The reaction HfCpCl3 → Hf(C5H5)Cl2* + Cl* (HfCpCl3 = trichloro(cyclopentadienyl)hafnium) on distorted cubic TaN(100), bare (supercell area of 1.54 nm²) was studied in r2SCAN+rVV10 (remark: a structure isn't fully relaxed; the ideal slab's distortion is peculiar to this cell), where its transition-state Bader charge of the reacting Ta atom equals 1.85 e, its transition-state Bader charge of the reacting Hf atom equals 2.19 e and its transition-state Bader charge of the reacting Cl atom equals -0.73 e.